SF6 adsorbed on bare cubic TaN(100), distorted, coverage 0.65 per nm², reacted: split into SF2 (on Ta) and 4 × F (on Ta), 4 S-F bonds opened; vdW-DF2 (remark: the thin slab distorts; the surface is metastable, as it has a lower form); shortest bond from adsorbate F to surface Ta 1.93 Å